DFT results

When the (110) facet of tetragonal AgInSe2 (thickness t = 6.4 Å) is calculated with DFT-PBEsol, the surface energy σ is 0.3 J/m2.
We ran EAM (force field) on the (0001) facet of Ag3AuPt2 (P-3m1) (thickness t = 21.2 Å) and found that its surface energy σ is 0.7 J/m2.